Within vdW-DF-cx, Al4As2PSb in P3m1 is found to have a calculated band-gap energy of 0.45 eV.

Within PBEsol, intermetallic ScZrTaV in Pmm2 is found to have a formation energy per atom of 0.27 eV per atom.